Calculated properties

Within DFT-PBEsol, MgRb2S4Si (#121) is found to have a directional harmonic mean hole mass ⟨1/m_h*⟩⁻¹ of 1.606 m_e, a Hill-averaged shear modulus G_H of 14.02 GPa, a Hill-averaged Young's modulus of 35.91 GPa, an elastic tensor component C11 of 49.96 GPa and an elastic tensor component C12 of 11.18 GPa.
Within DFT-r2SCAN, Mg2Zn3O5 (R3m) is found to have a directional harmonic mean hole mass ⟨1/m_h*⟩⁻¹ of 0.933 m_e.